{"compound": "CsAuTeSe2", "space_group": "C2/c", "system": "(001) surface, 7.3 Å film", "method": "DFT-PBEsol", "ionization energy [eV]": 4.7}
{"compound": "V2WMoTe8", "space_group": "No. 156", "system": "neutral vanadium monovacancy (site 1 of 2), 48-atom host supercell", "method": "SCAN+rVV10", "remark": "doubtful: the moment doesn't fit the electron count, so bands are partly filled on this k-mesh", "net spin moment of the cell [μB]": 5.224, "largest spin moment on one atom [μB]": 1.294}
{"compound": "(001)-oriented BiAlO3 surface", "space_group": "No. 54", "system": "t_film = 4.9 Å", "method": "DFT-HSE06", "ionization energy [eV]": 5.8}
{"compound": "(11-20)-oriented Ba2H3I surface", "space_group": "No. 164", "system": "t_film = 6.7 Å", "method": "HLE16", "theoretical band gap [eV]": 3.4}